Computed values

1. wurtzite AlN (P63mc), Hf on Al's site next to a vacancy of N, charge -1, spin 1/2, about C1 symmetry, nucleus: Al with 4 N at 1.87 to 1.90 Å, 5.28 Å from the atom with the most spin: r²SCAN on HSE06 geometries quadrupole coupling eQVzz/h of ²⁷Al 2.13 MHz, net spin on the atom (in its Voronoi cell) 0.011 electrons